DFT results

Ni2(BO3)(CO3) (P-1) | r2SCAN | density: 4.57 g cm⁻³ | energy relative to the most stable decomposition products: 28 meV per atom | cohesive energy Ec: 5.59 eV/atom | DOS at EF: 0.08 per eV per atom
rhombohedral Cs2CaYBr6 (R3m, No. 160) | r2SCAN | density: 3.92 g cm⁻³ | energy relative to the most stable decomposition products: 41 meV per atom | cohesive energy Ec: 3.66 eV/atom
tetragonal ZnBe2MoN4 (I-4, No. 82) | r2SCAN | density: 4.99 g cm⁻³ | cohesive energy Ec: 4.92 eV/atom
trigonal KSeO3 (P321, No. 150) | r2SCAN | density: 2.77 g cm⁻³ | energy relative to the most stable decomposition products: 126 meV per atom | cohesive energy Ec: 3.55 eV/atom
rhombohedral HfZrAsTe2 (R3m, No. 160) | r²SCAN+rVV10 | density: 7.67 g cm⁻³ | energy relative to the most stable decomposition products: -1 meV per atom | cohesive energy Ec: 5.28 eV/atom | DOS at EF: 0.31 per eV per atom
monoclinic Sr2NiCoO6 (C2/m, No. 12) | r2SCAN | density: 5.64 g cm⁻³ | energy relative to the most stable decomposition products: 54 meV per atom | cohesive energy Ec: 4.94 eV/atom
CoBr2 (P-3m1) | r²SCAN+rVV10 | density: 5.00 g cm⁻³ | cohesive energy Ec: 3.28 eV/atom [lab value: density 4.91 g/cm³ (hexagonal, 298 K), cohesive energy 2.99 eV per atom (heats of formation)]
tetragonal BaB2C2 (P4/mbm, No. 127) | r2SCAN | density: 4.57 g cm⁻³ | energy relative to the most stable decomposition products: 10 meV per atom | DOS at EF: 0.042 per eV per atom